Simulation summary

Calculations on HfWS₈ (space group P422) with revTPSS (remark: doubtful: it includes the strain energy of another functional's geometry) yield a ΔH_f of -0.55 eV/atom.
Calculations on Pb2STe (space group C2/m) with DFT (PBE) yield a ΔH_f of -0.38 eV/atom.
Calculations on Ni₂ZnP₂O₈ (space group Fddd) with PBE+U yield a ΔH_f of -2.04 eV/atom.
With DFT (PBE), we obtain for Fe₄GeSi₄ (space group P2₁/m) a ΔH_f of -0.25 eV/atom.
With MACE-MPA-0 (machine-learned potential), we obtain for Mo₂S₃Se (space group P3̄m1) (remark: doubtful: it includes the strain energy of another functional's geometry) a ΔH_f of -0.80 eV/atom.
With DFT (LDA), we obtain for GeZn2O3 (space group P3m1) (remark: doubtful: it includes the strain energy of another functional's geometry) a ΔH_f of -1.34 eV/atom.
With rSCAN, we obtain for CdZnSi4O10 (space group Amm2) (remark: doubtful: it includes the strain energy of another functional's geometry) a ΔH_f of -2.44 eV/atom.
With DFT (PBE), we obtain for LaTaO₄ (space group P4̄m2) (remark: doubtful: it includes the strain energy of another functional's geometry) a ΔH_f of -2.84 eV/atom.
Calculations on Fe₅CoTe₆ (space group P3̄m1) with DFT (PBE) yield a ΔH_f of 0.04 eV/atom.
Calculations on InVO4 (space group I41/a) with DFT (r2SCAN) (remark: doubtful: it includes the strain energy of another functional's geometry) yield a ΔH_f of -2.24 eV/atom.
Calculations on InAlGa2As2Sb2 (space group Pm) with MACE-MPA-0 (machine-learned potential) yield a ΔH_f of -0.23 eV/atom.
With DFT (PBEsol), we obtain for Ta₄AlTe₄Se₄ (space group F4̄3m) a ΔH_f of -0.60 eV/atom.
Calculations on Ru3Ir (space group Pmm2) with r2SCAN+rVV10 yield a ΔH_f of -0.05 eV/atom.
With MACE-MPA-0 (machine-learned potential), we obtain for Cd₃CSe (space group Pmmm) (remark: doubtful: it relaxed to a cell whose proportions differ from the given one's by over 8%) a ΔH_f of 0.51 eV/atom.
Calculations on Cs₂LiScCl₆ (space group R3̄m) with DFT (PBE) yield a ΔH_f of -2.16 eV/atom.
With DFT (PBE), we obtain for Mo₃NbS₄Se₄ (space group P3m1) (remark: doubtful: it includes the strain energy of another functional's geometry) a ΔH_f of -0.77 eV/atom.
Calculations on Ga₃P₂Bi (space group I4̄m2) with DFT (PBE) yield a ΔH_f of -0.17 eV/atom.
With PET-OMat-S (machine-learned potential), we obtain for Pt₂PdCoSi₄ (space group Pm) a ΔH_f of -0.61 eV/atom.
With DFT (r2SCAN), we obtain for Li₂ZrMoO₄ (space group P6̄m2) (remark: doubtful: it includes the strain energy of another functional's geometry) a ΔH_f of -2.28 eV/atom.
With PET-OMat-S (machine-learned potential), we obtain for NaAuBr₂ (space group R3̄m) a ΔH_f of -0.75 eV/atom.
With optB88-vdW, we obtain for Re₃MoTe₈ (space group P6̄m2) a ΔH_f of 0.13 eV/atom.
Calculations on Hg4SSeTe2 (space group P3m1) with MACE-MPA-0 (machine-learned potential) yield a ΔH_f of -0.16 eV/atom.
Calculations on Ni₃Ag₃Sn₂ (space group Pm) with WC (remark: doubtful: it includes the strain energy of another functional's geometry) yield a ΔH_f of 0.00 eV/atom.
With DFT (PBEsol), we obtain for Pb₂CaWO₆ (space group Fm3̄m) a ΔH_f of -1.99 eV/atom.
Calculations on GaC2N (space group P2221) with SevenNet-0 (machine-learned potential) (remark: doubtful: it relaxed to a cell whose proportions differ from the given one's by over 8%) yield a ΔH_f of 0.55 eV/atom.
With PET-OMat-S (machine-learned potential), we obtain for Al3NPAs (space group P3m1) a ΔH_f of -0.51 eV/atom.
With MACE-MPA-0+D3(BJ) (machine-learned potential), we obtain for PbBi₂SnO₆ (space group R3) a ΔH_f of -1.50 eV/atom.
Calculations on ScB5N6 (space group P3m1) with DFT (LDA) (remark: doubtful: it includes the strain energy of another functional's geometry) yield a ΔH_f of -1.06 eV/atom.
Calculations on a 2D sheet of In₂TaNbP₄Cl₄ with DFT (LDA) (remark: doubtful: it includes the strain energy of another functional's geometry) yield a ΔH_f of -0.45 eV/atom.
With PET-OMAD-S (machine-learned potential), we obtain for ZrSi₆C₄Ge₃ (space group R3m) a ΔH_f of 0.06 eV/atom.
With WC, we obtain for CsInTe₃ (space group P2₁/c) (remark: doubtful: it includes the strain energy of another functional's geometry) a ΔH_f of -0.53 eV/atom.
With RPBE, we obtain for NbMo₃Se₄Te₄ (space group P3m1) (remark: doubtful: it includes the strain energy of another functional's geometry) a ΔH_f of -0.37 eV/atom.